Crystal	Space group	Case	Method	Calculated band gap [eV]
Ti2NbC	-	(100) film, about 10 Å thick (on the ordered crystal's own axes), with Hf for the outermost Ti	DFT-HSE06	0.00
Zr-Ni-Cu compound Zr$_{2}$NiCu	P2$_{1}$/m	(001)-oriented surface, 5.9 Å thick	PBEsol+DMFT	0.00